DFT results

Zr₂Se₃S₃, sheet, -1% in-plane biaxial strain
functional: DFT-LDA
mean distance to the nearest neighbour: 2.405 Å
height between the outermost atoms: 6.259 Å
shortest distance from Se to its first shell of neighbours: 2.257 Å
longest distance from Se to its first shell of neighbours: 2.759 Å

In₄ScSbAs₅N (P3m1), at the lattice parameters of In₄ScAlAs₅N
functional: GGA-PBEsol
mean distance to the nearest neighbour: 2.460 Å
mean distance from the Sb site to its first shell of neighbours: 2.037 Å

BaSrNbZrO6 (Pmmm), on the lattice of BaSrNbTiO6
functional: r²SCAN
mean distance to the nearest neighbour: 2.153 Å
mean distance from the Zr site to its 6 nearest neighbours: 2.033 Å

LaNbO₄ (lanthanum niobium oxide) (P4̄m2), at the lattice parameters of YNbO₄
functional: GGA-PBE
mean distance to the nearest neighbour: 2.143 Å
mean distance from the La site to its 4 nearest neighbours: 2.273 Å